At the PBE0-D3(BJ)//ωB97X-D3(BJ) level, the gas-phase dissociative ionization e⁻ + Sc(MeCp)3 → Sc(MeCp)2 + MeCp⁺ + 2 e⁻ (remark: not checked against measurements; a ground state's spin is unsure) shows a 0 K thermochemical limit for the reaction of 10.79 eV. At the ωB97M-V//ωB97X-D3(BJ) level, electron-impact cracking of RhH(PF3)2 gas to Rh(PF3)2⁺ + H + 2e⁻ (remark: not checked against measurements) shows a 0 K thermochemical limit for the reaction of 10.29 eV. According to r2SCAN-D4//ωB97X-D3(BJ), the gas-phase dissociative ionization e⁻ + CClBr2I → CClBrI + Br⁺ + 2 e⁻ has a 0 K thermochemical limit for the reaction of 13.87 eV. According to PBE0-D3(BJ)//ωB97X-D3(BJ), the gas-phase dissociative ionization e⁻ + BMe2(SiCl3) → BMe2⁺ + SiCl3 + 2 e⁻ (remark: not checked against measurements) has a 0 K thermochemical limit for the reaction of 9.77 eV. At the B2GP-PLYP-D3(BJ)//ωB97X-D3(BJ) level, the gas-phase dissociative ionization e⁻ + AlF3(thf) → AlF2(thf) + F⁺ + 2 e⁻ (thf: tetrahydrofuran) (remark: not checked against measurements) shows a 0 K thermochemical limit for the reaction of 24.53 eV. According to ωB97M-V//ωB97X-D3(BJ), the gas-phase dissociative electron attachment e⁻ + SiMe3(SMe) → SiMe2(SMe)⁻ + CH3 (remark: not checked against measurements) has a 0 K thermochemical limit for the reaction of 2.56 eV. At the r2SCAN-D4//ωB97X-D3(BJ) level, electron-impact dissociative attachment of SbFBr2 gas forming SbBr2 and F⁻ (remark: not checked against measurements) shows a 0 K thermochemical limit for the reaction of 1.26 eV. According to r2SCAN-D4//ωB97X-D3(BJ), the gas-phase dissociative electron attachment e⁻ + GeHMeCl → GeHCl⁻ + CH3 (remark: not checked against measurements) has a 0 K thermochemical limit for the reaction of 0.34 eV. At the PBE0-D3(BJ)//ωB97X-D3(BJ) level, the gas-phase dissociative ionization e⁻ + SnMe2(NH2)2 → SnMe(NH2)2 + CH3⁺ + 2 e⁻ (remark: not checked against measurements) shows a 0 K thermochemical limit for the reaction of 12.71 eV. At the PBE0-D3(BJ)//ωB97X-D3(BJ) level, the gas-phase dissociative ionization e⁻ + Mo(EtCp)(NO) → Mo(EtCp)⁺ (rearranged) + NO + 2 e⁻ (remark: not checked against measurements; a ground state's spin is unsure) shows a 0 K thermochemical limit for the reaction of 9.15 eV. At the B2GP-PLYP-D3(BJ)//ωB97X-D3(BJ) level, the gas-phase ion-pair formation e⁻ + TeCl(NHMe) → TeCl⁻ + NHMe⁺ (rearranged) + e⁻ (remark: not checked against measurements) shows a 0 K thermochemical limit for the reaction of 5.87 eV. At the ωB97M-V//ωB97X-D3(BJ) level, the gas-phase dissociative ionization e⁻ + AlH2(NHtBu) → AlH(NHtBu)⁺ + H + 2 e⁻ (remark: not checked against measurements) shows a 0 K thermochemical limit for the reaction of 9.75 eV.